Computed values

Task: estimate the r²SCAN+rVV10 result for (In, Sb) co-doped rutile TiO2 with 1 In and 1 Sb on Ti sites in 16 formula units (lowest arrangement found, stress-free, space group P1) (remark: not checked against measurements; the rutile cell can't hold a distortion that may lower it).
Answer: effective coordination number of Sb 6, largest displacement of Sb from its ideal site 0.06 Å, mean bond length of In 2.106 Å, shortest bond of In 2.098 Å, effective coordination number of In 6 and largest displacement of In from its ideal site 0.03 Å